Within mTASK, cubic YDS (No. 227) (+0.5% uniaxial strain along [110]) is found to have a theoretical lowest direct band-gap energy E_dir of 6.991 eV.
triclinic AlAu₃O₆ (No. 2) was studied in DD-PBE0, where its theoretical lowest direct band-gap energy E_dir equals 2.248 eV.
Within mBJ, orthorhombic C₂Cl₄N₃P (No. 63) is found to have a theoretical lowest direct band-gap energy E_dir of 4.649 eV.
Within HSE12s, LaHfPO6 (P312) is found to have a theoretical lowest direct band-gap energy E_dir of 5.352 eV and a reciprocal of the direction-averaged inverse hole effective mass of 1.175 m_e.